r2SCAN+rVV10 run on vacuum-separated HfO₂ (100) slab containing 6 cation layers and constructed from the monoclinic structure (space group P21/c), O → 2 F substitution, 2 per 27 Å² on each side (remark: not checked against measurements) finished: surface energy σ (mean of both faces, relative to the crystal and free HF and H2O at 0 K) = -0.82 J/m², energy with respect to the bulk monoclinic (P21/c) phase and isolated HF and H₂O molecules at 0 K = -231.5 meV per cation, energy of the exchange reaction between the bare film and HF, evolving H₂O, per O replaced by 2 F (negative if exothermic) = -2.564 eV, absolute electrostatic potential energy difference between the vacuum regions on either side of the slab = 0.00 eV, ionization potential change ΔI compared with the bare slab (bulk valence band top to vacuum level, both faces averaged) = -0.39 eV
PBEsol on r2SCAN+rVV10 geometries run on slab model of the orthorhombic Pca21 ZrO₂ (011) surface (free-standing, 8 cation layers), c-axis polarization, 38 Å² cell, 2 H₂O added to each surface, 1 H⁺ relocated from the positively poled to the negatively poled surface (remark: not checked against measurements) finished: surface energy σ (mean of both faces, relative to the crystal and free H2O at 0 K) = 0.21 J/m², E_rel w.r.t. monoclinic P21/c bulk and H₂O(g) at 0 K = 113.8 meV per cation, bulk energy of the parent phase with respect to monoclinic P21/c bulk = 52.3 meV per cation